| compound | system | method | remark | result |
|---|---|---|---|---|
| gaseous SnOCl2⁻ | doublet, anion of: dichlorooxotin | ωB97X-D3(BJ) | - | tin–oxygen distance 1.894 Å; centre-to-ligand Sn–Cl distance 2.443 Å; θ_Cl-Sn-Cl 97 °; Cl-Sn-O bond angle (min.) 110 °; widest Cl–Sn–O angle 111 ° |
| Ir(111)/W(110)/Ir(111) heterostructure (fcc/bcc/fcc, 2 atomic planes of W) | bottom-up layer order, 15:14:15 surface meshes in the common cell, largest strain 1.8%, in-plane misorientation of close-packed rows 11° between layers 1 and 2 and 11° between layers 2 and 3, twinned electrodes | PBEsol + Landauer transport | the same calculation in r2SCAN missed its lab check on sharp joins of pure metals; an idealized interface | area-specific resistance 1.36 fΩ m²; mean electron reflection probability 72.1 %; G/A (Landauer) 0.5296 ×10¹⁵ S/m² |